DFT (r2SCAN) run on Ti5B6 (space group No. 65) finished: shear modulus of elasticity = 218 GPa, tensile modulus = 495 GPa
r²SCAN+U run on Ti2OsO6 (space group No. 31) finished: shear modulus of elasticity = 108 GPa, tensile modulus = 283 GPa
DFT (r2SCAN) run on LiZn3Ti2V2N8 (space group No. 81) finished: shear modulus of elasticity = 63 GPa, tensile modulus = 165 GPa
DFT (r2SCAN) run on cesium tetrahydridoborate (space group No. 216) finished: shear modulus of elasticity = 6 GPa, tensile modulus = 16 GPa
DFT (r2SCAN) run on NbMn (space group No. 221) finished: shear modulus of elasticity = 106 GPa, tensile modulus = 277 GPa
DFT (r2SCAN) run on V2SiO4 (space group Fd-3m) finished: shear modulus of elasticity = 105 GPa, tensile modulus = 270 GPa
DFT (r2SCAN) run on Co3Te4 (space group No. 227) finished: shear modulus of elasticity = 38 GPa, tensile modulus = 95 GPa
DFT (r2SCAN) run on Ti2NiBe (space group No. 59) finished: shear modulus of elasticity = 35.5 GPa, tensile modulus = 98 GPa
r²SCAN+U run on V5O6 (space group No. 148) finished: shear modulus of elasticity = 105 GPa, tensile modulus = 263 GPa
DFT (r2SCAN) run on Mn3Al2B (space group P4132) finished: shear modulus of elasticity = 87 GPa, tensile modulus = 195 GPa
DFT (r2SCAN) run on aluminium trifluoride (space group No. 182) finished: shear modulus of elasticity = 83 GPa, tensile modulus = 196 GPa
DFT (r2SCAN) run on Ta3CoB3 (space group Cmcm) finished: shear modulus of elasticity = 215 GPa, tensile modulus = 513 GPa
DFT (r2SCAN) run on Mn3Co2Ga (space group Cmmm) finished: shear modulus of elasticity = 85 GPa, tensile modulus = 207 GPa
DFT (r2SCAN) run on CaPd4Si2 (space group P42/mnm) finished: shear modulus of elasticity = 47 GPa, tensile modulus = 127 GPa
r²SCAN+U run on MnFeSc2O6 (space group No. 157) finished: shear modulus of elasticity = 80 GPa, tensile modulus = 210 GPa
DFT (r2SCAN) run on KClF6 (space group No. 148) finished: shear modulus of elasticity = 10 GPa, tensile modulus = 26 GPa